Relaxed structures from a DFT study of the etch step (*N)2(*NH)Si(OH) + H2O(g) + H2O(g) → (*N)2Si(OH)2···*NH2 + H2O(g) (H2O adding across the Si-N back bond (to *NH), with a second H2O as the proton's relay) on amorphous Si3N4 with 4.3 NH2 and 4.3 NH per nm²

They can include metastable forms, forms that only their symmetry keeps from distorting, and reference structures, such as a clean host or a free molecule. Many lattices were held, and may come from another functional. Learned potentials proposed many of the starting structures, and made any amorphous part.

A slab (29 H, 45 N, 2 O and 31 Si atoms), relaxed in r2SCAN+rVV10 with the first 39 atoms held:
107
Lattice="10.7284 0 0 0.5929 10.8538 0 0 0 25" pbc="T T F"
H 2.188 4.547 6
H 5.754 2.33 6.18
H 10.494 4.261 6.169
H 3.997 7.335 6.398
H 6.981 8.052 6.418
H 3.483 2.948 6.589
H 6.258 10.457 6.727
H 5.228 4.859 6.786
Si 1.007 4.577 6.898
H 1.956 8.568 7.009
H 10.335 1.802 7.179
N 3.734 6.919 7.282
Si 5.192 1.868 7.478
N 3.711 2.662 7.536
N 8.811 6.255 7.483
H 2.967 10.382 7.474
N 5.474 0.144 7.553
H 8.732 0.884 7.606
H 11.187 8.916 7.608
N 0.959 6.191 7.706
Si 7.428 7.49 7.714
N 8.138 0.096 7.828
Si 4.791 5.75 7.882
Si 2.231 7.385 7.867
N 10.335 8.554 8.019
N 1.193 3.546 8.275
Si 10.277 6.88 8.401
N 3.258 10.443 8.433
Si 10.619 2.415 8.501
N 6.178 6.616 8.522
Si 6.697 0.455 8.707
N 6.376 2.136 8.839
Si 2.889 3.427 8.774
Si 9.291 9.658 8.783
Si 8.696 4.95 8.914
N 7.897 8.588 8.904
N 9.094 3.269 8.985
N 3.942 4.813 9.137
N 2.371 7.853 9.543
Si 2.196 0.768 9.621
N 0.475 1.079 9.586
Si 3.512 9.245 9.625
Si 7.556 2.989 9.758
N 9.822 5.936 9.775
N 7.272 4.698 9.916
N 3.049 2.224 10
N 5.033 8.669 10.065
Si 6.728 8.96 10.147
Si 6.478 6.22 10.211
N 7.016 10.669 10.3
N 9.57 10.431 10.416
N 3.282 10.499 10.823
Si 3.96 5.059 10.855
Si 10.503 0.121 10.967
Si 1.942 7.024 11.112
N 7.168 7.58 11.119
N 8.095 2.154 11.17
N 5.064 6.264 11.231
Si 7.707 0.429 11.26
N 2.337 5.3 11.3
Si 10.03 5.639 11.43
H 5.576 3.572 11.479
Si 3.617 2.377 11.643
Si 4.685 7.903 11.636
N 4.605 3.741 11.73
N 10.591 4.013 11.743
N 11.086 6.944 11.809
N 0.84 9.539 11.782
Si 9.508 2.684 12.178
N 3.018 7.934 12.15
N 4.552 1.118 12.316
N 10.502 1.247 12.314
Si 4.202 10.576 12.281
Si 1.474 4.212 12.404
N 8.652 5.772 12.416
N 2.208 2.635 12.603
N 5.22 9.224 12.618
Si 7.842 7.234 12.661
Si 10.612 8.37 12.667
N 7.255 0.286 12.937
Si 2.093 9.242 12.937
H 8.575 5.017 13.103
N 8.979 8.438 13.08
Si 1.255 1.341 13.273
H 8.583 9.348 13.321
N 2.853 10.726 13.388
H 8.028 0.583 13.537
Si 5.804 1.071 13.489
H 5.516 3.274 13.508
H 5.496 9.069 13.581
N 8.821 3.118 13.682
H 7.854 2.943 13.932
H 6.044 6.328 13.919
N 6.694 7.104 13.938
O 6.028 2.614 14.01
N 1.553 4.935 13.959
H 1.295 5.91 14.021
N 0.949 8.6 14.031
H 9.442 3.214 14.474
H 1.156 4.403 14.723
O 5.391 0.178 14.805
N 0.737 1.871 14.834
H 1.096 7.976 14.808
H 7.039 7.246 14.878
H 4.665 0.533 15.326
H 10.76 1.282 15.264
H 1.488 2.004 15.502

A slab (29 H, 45 N, 2 O and 31 Si atoms), relaxed in r2SCAN+rVV10 with the first 39 atoms held:
107
Lattice="10.7284 0 0 0.5929 10.8538 0 0 0 25" pbc="T T F"
H 2.188 4.547 6
H 5.754 2.33 6.18
H 10.494 4.261 6.169
H 3.997 7.335 6.398
H 6.981 8.052 6.418
H 3.483 2.948 6.589
H 6.258 10.457 6.727
H 5.228 4.859 6.786
Si 1.007 4.577 6.898
H 1.956 8.568 7.009
H 10.335 1.802 7.179
N 3.734 6.919 7.282
Si 5.192 1.868 7.478
N 3.711 2.662 7.536
N 8.811 6.255 7.483
H 2.967 10.382 7.474
N 5.474 0.144 7.553
H 8.732 0.884 7.606
H 11.187 8.916 7.608
N 0.959 6.191 7.706
Si 7.428 7.49 7.714
N 8.138 0.096 7.828
Si 4.791 5.75 7.882
Si 2.231 7.385 7.867
N 10.335 8.554 8.019
N 1.193 3.546 8.275
Si 10.277 6.88 8.401
N 3.258 10.443 8.433
Si 10.619 2.415 8.501
N 6.178 6.616 8.522
Si 6.697 0.455 8.707
N 6.376 2.136 8.839
Si 2.889 3.427 8.774
Si 9.291 9.658 8.783
Si 8.696 4.95 8.914
N 7.897 8.588 8.904
N 9.094 3.269 8.985
N 3.942 4.813 9.137
N 2.371 7.853 9.543
Si 2.211 0.773 9.626
N 0.487 1.076 9.583
Si 3.514 9.248 9.629
Si 7.541 2.994 9.777
N 9.821 5.944 9.774
N 7.289 4.707 9.93
N 3.058 2.231 10.004
N 5.033 8.663 10.068
Si 6.728 8.96 10.145
Si 6.473 6.213 10.214
N 7.027 10.668 10.301
N 9.59 10.41 10.411
Si 3.977 5.044 10.845
N 3.304 10.507 10.834
Si 10.527 0.101 10.958
Si 1.944 7.011 11.112
N 7.166 7.58 11.121
Si 7.734 0.413 11.25
N 8.137 2.135 11.162
N 2.34 5.29 11.289
N 5.066 6.257 11.253
Si 10.025 5.635 11.42
Si 3.653 2.379 11.641
N 4.652 3.709 11.614
Si 4.686 7.901 11.639
N 10.576 4.012 11.717
N 11.086 6.921 11.828
N 0.85 9.518 11.783
Si 9.558 2.643 12.14
N 3.021 7.918 12.154
N 10.54 1.226 12.304
Si 4.222 10.584 12.307
N 4.563 1.132 12.37
H 5.272 3.829 12.407
Si 1.463 4.178 12.365
N 8.664 5.772 12.438
N 2.214 2.627 12.594
N 5.223 9.218 12.626
Si 7.837 7.238 12.659
Si 10.621 8.356 12.674
N 7.282 0.239 12.918
Si 2.103 9.223 12.939
H 8.341 4.97 12.956
N 8.987 8.419 13.086
Si 1.287 1.319 13.31
H 8.577 9.332 13.292
N 2.86 10.7 13.405
Si 5.885 1.135 13.471
H 8.061 0.418 13.552
H 5.53 9.072 13.581
O 6.237 2.683 13.836
H 7.209 2.918 13.834
N 8.951 3.022 13.757
H 6.029 6.331 13.904
N 6.695 7.091 13.941
N 1.315 4.783 13.991
N 0.958 8.583 14.035
H 9.459 3.814 14.147
H 0.976 5.737 14.053
H 9.172 2.257 14.394
H 2.177 4.718 14.524
O 5.446 0.299 14.821
H 1.104 7.952 14.806
N 0.813 1.707 14.912
H 7.058 7.19 14.88
H 0.865 2.681 15.185
H 4.685 0.649 15.294
H 1.131 1.094 15.648
